Compound & Symmetry & Case & Method & Electron affinity [eV] \\
\hline
In3PSb2 & P3m1 & (11-20) surface, 6.8 Å film & DFT (PBE) & 4.31 \\
HfSnO$_{4}$(001) & #11 & 13.6-Å-thick slab & TPSS & 4.23 \\
Rb$_{4}$HCl$_{3}$(110) & #123 & 6.5-Å-thick slab & DFT (PBEsol) & 0.93 \\
MgZnO2 & R3m & (11-20) surface, 8.2 Å film & PBEsol+D3 & 3.56 \\